Calculated properties

| formula | space group | system | method | remark | result |
|---|---|---|---|---|---|
| a-InGaZnO4 (6.9 OH/nm²) | - | band of the bend of OH bonded to In and Zn (the higher in wavenumber of 2 such; one mode per cell) at the reacting site after the step O-H* + O-AlMe2* → (O)2AlMe* + CH4 (earlier: AlMe3 monomer binds at O-H and loses Me as CH4), slab model with a cell area of 1.2 nm² | DFT (PBEsol) | not checked against measurements; one small patch, and a learned potential made the glass; another conformer than in r2SCAN+rVV10; the product may have lower forms; rough, from few k-points | in-plane infrared intensity Ix + Iy per cell 65 km/mol |
| amorphous solid Ru48W12N40 | - | simulated melt quench, clamped nuclei | PBEsol + Kubo-Greenwood | the same calculation in r2SCAN missed its lab check on glasses; a learned potential made the glass | ρ_res 194 μΩ-cm |
| amorphous phase of In-Ga-Zn-O with 5:1:6 cation stoichiometry | - | O atom (neighbours Zn at 1.90 Å (which has 4 O), Zn at 1.90 Å (4 O), Zn at 2.00 Å (4 O), Zn at 2.05 Å (4 O)), quenched sample no. 6, free of defects, convolved with a 1 eV broadening function, energies calibrated on the observed peak of ZnO | r²SCAN with a full core hole | such values missed their lab check; a learned potential made the glass | O K-edge absorption onset at a cross section of 0.25 Mb 532.19 eV; O K-edge XAS centroid (528–548 eV) 538.75 eV; energy position of peak 1 of 4 in the O K-edge X-ray absorption near-edge structure 534.2 eV; O K-edge photoabsorption peak location (no. 2 of 4) 537.1 eV; energy of the 3rd of 4 peaks in the O K-edge XAS spectrum 543.5 eV; 4th peak energy in O K-XANES (of 4 peaks) 545.5 eV |
| splitting of surface-bound AlH2(acac) into AlH2 and acac adsorbates on the RuAl(110) surface terminated by aluminum and ruthenium | - | acac: acetylacetonate | RPBE//rev-vdW-DF2 | only an estimate, as no saddle converged | transition-state energy relative to the adsorbed reactant 3.65 eV; saddle-point energy with respect to the gaseous reactant 0.78 eV |
| RhAl | Pm-3m | Cd_Al, chemical potentials bounded by the elemental phases or spontaneous vacancy formation, competing compounds not considered | optB86b-vdW on r²SCAN geometries | not checked against measurements | dissolution energy of Cd from bulk Cd (Rh-rich) -0.07 eV; dissolution energy of Cd from bulk Cd (Al-rich) 1.66 eV |
| Ti | P63/mmc | diffusion of interstitial Fe | RPBE on r²SCAN geometries | not checked against measurements | solution energy at the highest saddle point, relative to bulk Fe 1.30 eV |
| cubic Y2O3 | Ia-3 | Ca_Y-Ge_Y, charge +1, spin 1/2, on the Y site with 6 O at a mean 2.28 Å and the Y site with 6 O at a mean 2.28 Å, about C1 symmetry, nucleus: Y with 6 O at 2.24 to 2.36 Å, 4.95 Å from the atom with the most spin | DD-PBE0 on HSE06 geometries | the isotropic part lacks core polarization | ⁸⁹Y Fermi contact coupling a_iso -0.94 MHz; Y-89 axial HFCC b (A∥ = a_iso + 2b) -0.53 MHz |
| monoclinic HfO2 | P21/c | F_O-Nb_Hf, charge 0, spin 1, on the O site with 3 Hf at a mean 2.08 Å, about C1 symmetry, nucleus: O with 3 Hf at 2.12 to 2.22 Å and 1 Nb at 2.17 Å, 2.17 Å from the atom with the most spin | HSE06 hybrid DFT | - | oxygen-17 hyperfine interaction tensor eigenvalue closest to zero 0.15 MHz; intermediate-magnitude principal value of the ¹⁷O hyperfine tensor 1.41 MHz; ¹⁷O HFC principal value Aii (greatest in magnitude) 5.35 MHz; core-polarisation term of the isotropic ¹⁷O HFCC 1.04 MHz |
| the second transition state in the aqueous cleavage of the Ge-Ge bond of GeH2(GeH3)-GeH3 (a cluster model of germanium) by OH⁻ | - | 1 further explicit water, etchant at 1 mol/L, direct path with no adduct; at this point: H transfer | B3LYP-D4/C-PCM | - | Ge-Ge bond distance (bond to the leaving group) 4.051 Å; modulus of the imaginary frequency ωi 1253 cm^-1 |
| amorphous Ga-Zn oxide (Ga:Zn = 5:1) | - | O atom (bonded to 3 Ga; 3.19 Å from the defect) at interstitial H (charge +1; as a hydroxyl; nearest metals Ga at 2.3 Å, Ga at 2.4 Å, Ga at 2.6 Å, Zn at 2.6 Å and Ga at 3.1 Å) | r2SCAN meta-GGA | such values missed their lab check; a learned potential made the glass | electric quadrupole coupling constant C_Q of the O-17 nucleus 6.70 MHz; EFG tensor asymmetry 0.42 |
| gas-phase dissociation Mg(NHMe)(NEtMe) → Mg(NHMe) + NEtMe | - | - | PBE0-D3(BJ)//ωB97X-D3(BJ) | not checked against measurements | bond strength (BDE, 0 K) 2.74 eV |
| alpha-Al2O3 | - | C_Al-Zr_Al, charge +1, spin 1/2, about C3 symmetry, nucleus: O with 2 Al at 1.77 to 1.80 Å and 1 Zr at 2.00 Å, 2.66 Å from the atom with the most spin, mean of 3 alike | HSE06 hybrid DFT | this charge is never the stable one | oxygen-17 hyperfine interaction tensor eigenvalue closest to zero -3.29 MHz; intermediate-magnitude principal value of the ¹⁷O hyperfine tensor -3.37 MHz; ¹⁷O HFC principal value Aii (greatest in magnitude) -12.9 MHz; core-polarisation term of the isotropic ¹⁷O HFCC 2.13 MHz |